First-principles data

ScInGe2O7 (C2), Zr substituting for Sc, 1 in 4 by DFT (PBEsol) => calculated widest gap near the Fermi level 2.742 eV, calculated gap between filled and empty levels 0.000 eV
(0 0 1) ZrMoSi surface (#62), film 16.3 angstroms in thickness by r2SCAN meta-GGA => density of states within about 0.2 eV of the Fermi level 0.542 states/eV per atom
dinickel germanide (Ni2Ge) (#194), Mn_{Ge} center, 25% Mn-doped by HSE06 hybrid DFT (remark: doubtful: the cells may be in different spin or electronic states, so their differences needn't come from the stated change) => density of states within about 0.4 eV of the Fermi level 0.368 states/eV per atom, spin polarisation near the Fermi level -28.96 %, net spin moment of the cell 8.153 μB
4H(b)-tantalum(IV) selenide, In_{Ta} center (site 1 of 2), 1 out of 16 by DFT-LDA (remark: doubtful: it includes the strain energy of another functional's geometry) => substitution energy 2.5 eV